Calculated properties

| Crystal | Space group | Functional | Atomic volume [Å3/atom] |
|---|---|---|---|
| Hf₄SbTe | P4/nmm, No. 129 | r2SCAN meta-GGA | 21.9 |